formula; symmetry; system; theory; remark; formation energy [eV]
intermetallic PtNi6AgAl8; Cmmm; neutral missing Ni atom (v_Ni) (site 2 of 3), 32-atom supercell, referenced to the pure elements; AM05; doubtful: it includes the strain energy of another functional's geometry; 1.31
CdMn2Br6; -; neutral Mn vacancy in a sheet, 36-atom cell, from the pure elements; MACE-MPA-0 (machine-learned potential); -; 1.58